SnPo in No. 216
functional: OFR2
cell volume per atom: 46.4 Å3/atom

h-magnesium oxide in No. 194, under 2 GPa
functional: DFT-r2SCAN
volume change: -1.374 %

TaMn4Os in F-43m
functional: DFT-HSE06
calculated VBM–CBM gap: 0.00 eV

BaSrAg4Ge2Si2 in No. 38
functional: DFT-HSE06
cell volume per atom: 21.8 Å3/atom

PbZnTe2 in No. 115, cell parameters taken from HgZnTe2
functional: MACE-MPA-0 (machine-learned potential)
remark: without LO-TO splitting
top zone-centre optical mode: 217 cm⁻¹

CdSc2O4 in P-42m
functional: DFT-PBEsol
average electron effective mass: 0.47 m_0

Bi4Se3 in No. 166
functional: rVV10
remark: without LO-TO splitting
top zone-centre optical mode: 156 cm⁻¹

InAl2N3 in P-3m1, +2% uniaxial strain along [1-100]
functional: DFT-HSE06
calculated minimum direct energy gap: 4.018 eV

In2Al5N4As3 in No. 8
functional: DFT-r2SCAN
first-shell ⟨d⟩ at the Al site: 1.963 Å

LaScGa2 in No. 123, under uniaxial strain of -0.5% in the [001] direction
functional: mBEEF
cell volume per atom: 22.3 Å3/atom

Cd4Te3O in No. 215
functional: vdW-DF-cx
remark: doubtful: it includes the strain energy of another functional's geometry
formation energy from the elements: -0.41 eV/atom

MgCdZnSe3 in No. 160
functional: DFT-HSE06
calculated minimum direct energy gap: 2.119 eV

HfFe5 in No. 216, under 5 GPa
functional: DFT-r2SCAN
cell volume per atom: 13.0 Å3/atom

SiSH2 in No. 8
functional: r2SCANh
calculated minimum direct energy gap: 3.206 eV

AlGeSb in No. 166
functional: PET-OMAD-S (machine-learned potential)
remark: without LO-TO splitting
top zone-centre optical mode: 376 cm⁻¹

MgY2SnN4 in No. 121
functional: HSE12s
calculated VBM–CBM gap: 2.33 eV

Zn3S2Se in No. 160
functional: DFT-HSE06
formation energy from the elements: -0.93 eV/atom

Ga3AlP2Sb2 in No. 35, under uniaxial strain of +1.5% in the [001] direction
functional: DFT-HSE06
calculated VBM–CBM gap: 0.91 eV

CaLa2Ni2 in No. 10
functional: MACE-MPA-0 (machine-learned potential)
cell volume per atom: 26.6 Å3/atom

Tl2H2IBr3 in Fmm2
functional: DFT-PBEsol
longitudinal sound velocity vl (polycrystalline): 2.082 km/s
polycrystalline transverse sound velocity: 1.064 km/s
θD from the mean sound velocity: 116.7 K

BeCd2Se3 in No. 156
functional: PET-OMAD-S (machine-learned potential)
cell volume per atom: 24.2 Å3/atom

Zr3Cu2 in No. 139
functional: DFT-HSE06
D(E) averaged from about 0.2 eV below to about 0.2 eV above EF: 0.648 states/eV per atom

ScAgSeTe in No. 166
functional: DFT-HSE06
calculated minimum direct energy gap: 2.127 eV
hole effective mass (harmonic mean over directions): 0.691 m_0

NbPd2 in Immm
functional: SCAN+rVV10
D(E) averaged from about 0.2 eV below to about 0.2 eV above EF: 0.597 states/eV per atom
⟨vF⟩: 5.674 10⁵ m/s